Calculated properties

We ran DFT (PBEsol) on BaPbZr2O6 [Amm2, #38] and found that its energy of formation is -3.0 eV per atom.